At the PBEsol on HSE06 geometries level, the lithium-nitrogen pair (LiMg–NO) in MgO (Q = 0, S = 1, pseudo-C2v symmetry) shows a total spin population on the Li atoms of 0.02 electrons, a total spin population on the Mg atoms of 0.06 electrons, a total spin population on the N atoms of 1.36 electrons and a total spin population on the O atoms of 0.56 electrons.